{"compound": "CaMgSn2O6", "space_group": "R3", "method": "RPA@r2SCAN", "energy of mixing ΔE_mix (reference states: CaSnO3 and MgSnO3, both in space group R-3) [meV atom⁻¹]": 14.22}